Computed values

interstitial H near the interface of amorphous SiO2 on β-Ga2O3(010) (0.0 Å into the β-Ga2O3 from interface 2, bonded to 1 O at charge +1, bonded to 1 Ga at charge -1) was studied in HSE (remark: one site in one model; one charge is only metastable; the H stays a proton, with its electrons on the stack's own atoms; this method missed its lab check; includes rebonding), where its vertical level above valence band of β-Ga2O3 (charge 0 to +1) equals 2.64 eV, its lattice relaxation energy following the vertical 0 → +1 transition equals 1.80 eV and its ΔQ (+1/0) equals 4.9 amu^½ Å.